Simulation summary

* InGa₃SbAs₃ in Pm: r2SCAN meta-GGA (remark: without LO-TO splitting) highest phonon wavenumber at q = 0 (without LO–TO splitting) 248 cm-1
* Ba₂SrMg₂P₄ in C2/m: PET-OMAD-S (machine-learned potential) (remark: without LO-TO splitting) highest phonon wavenumber at q = 0 (without LO–TO splitting) 380 cm-1
* Rb₂PdF₂Cl₂ in Pmm2: PET-MAD-S 1.6 (machine-learned potential) modulus of rigidity (Hill average) 11.04 GPa, polycrystalline Young's modulus (Hill) 28.02 GPa, ν_VRH 0.269, polycrystalline P-wave velocity 3.108 km s⁻¹, transverse acoustic velocity vT in polycrystalline form 1.748 km s⁻¹, Debye temperature from elastic constants 197.1 K
* LaSc₂Ga₂ in I4/mmm: DFT (PBEsol) formation energy per atom -0.51 eV/atom
* AgZnInS3 in Cm: HSE06 hybrid DFT formation energy per atom -0.68 eV/atom
* B3As2Sb in I-4m2: GW (G₀W₀@PBEsol) theoretical Eg^dir 1.407 eV
* ZnAl2HfN4 in I-42m: r2SCAN meta-GGA formation energy per atom -1.30 eV/atom
* SbS in P3̄m1: DFT-LDA theoretical energy band gap 0.00 eV
* ordered Ta₀.₅Nb₁.₅Sn in Amm2: DFT (PBEsol) lowest zone-center optical phonon frequency (negative if imaginary) 94.26 cm-1
* TaMoPtNi in Pmmm: TM formation energy per atom -0.31 eV/atom
* PtNiCuAl₃ in P3m1, uniaxial [11̄00] strain of -1.2%: r2SCAN+rVV10 theoretical energy band gap 0.00 eV
* YGaF₆ in Fm3̄m: DFT (PBEsol) mean electronic dielectric constant ε∞ 2.072, mean long-wavelength refractive index 1.439, double refraction (ne − no) 0.000
* In₂TaNbO₈ in P2, under biaxial strain of +0.75% in the (010) plane: HSE06 hybrid DFT theoretical energy band gap 4.93 eV
* SrGaP in P3m1: PET-OMat-S+D3(BJ) (machine-learned potential) atomic volume 23.8 Å³/atom
* V3PdCu in I4mm: DFT (PBEsol) bulk modulus B 200 GPa
* AlB₄N₅ in I4̄: r2SCAN meta-GGA me* 0.40 m0